{"formula": "Fe3Ge", "sg": "I4/mmm", "xc": "r2SCAN meta-GGA", "formation energy [eV/atom]": -0.03}
{"formula": "AgZn7Al4", "sg": "P-3m1, no. 164", "xc": "r2SCAN meta-GGA", "formation energy [eV/atom]": 0.02}
{"formula": "Y6IrCl10", "sg": "P-1", "xc": "r²SCAN+rVV10", "formation energy [eV/atom]": -2.27}
{"formula": "TiMnNiAl", "sg": "F-43m", "xc": "r2SCAN meta-GGA", "formation energy [eV/atom]": -0.39}